Q: What does a learned potential give for Co2AlSi2 (P-3m1) (pair: Al Si)?
A: The cost of the cheapest exchange of two atoms by a learned potential is -0.02 eV and the height of the lowest other order in a small cell by a learned potential is -27 meV per atom.